{"compound": "Mn4CoP", "space_group": "P4/mcc", "method": "DFT-PBE", "formation enthalpy [eV per atom]": -0.07}
{"compound": "wurtzite SnC", "system": "(0001) plane strained biaxially by +0.75%", "method": "DFT-PBE", "remark": "without LO-TO splitting", "top zone-centre optical mode [cm-1]": 608}
{"compound": "NaGe2", "space_group": "P-3m1", "method": "PBE+D3(BJ)", "remark": "without LO-TO splitting", "top zone-centre optical mode [cm-1]": 251}
{"compound": "BN", "space_group": "P-6m2", "method": "GFN1-xTB (tight binding)", "c33 [GPa]": 9.91, "c44 [GPa]": 0.39}
{"compound": "TaSbO5", "space_group": "P1", "system": "67% unlike-species pairs, P1 ordering", "method": "DFT-PBEsol", "m_e* [mₑ]": 0.51}
{"compound": "HfTiGe2Si2", "space_group": "C2", "system": "ε_[001] = +1.6%, uniaxial", "method": "DFT-r2SCAN", "mean atomic volume [Å3/atom]": 16.0}
{"compound": "HfZrN", "space_group": "Cmmm", "system": "(100) plane strained biaxially by -2.4%", "method": "DFT-PBE", "density of states at the Fermi level [states/eV per atom]": 0.458, "average in-plane normal stress (+ tensile, − compressive) [GPa]": -10.72}
{"compound": "TiSi5C6", "space_group": "P3m1", "system": "+1% uniaxial strain along [11-20]", "method": "PET-OMat-S (machine-learned potential)", "mean atomic volume [Å3/atom]": 11.0}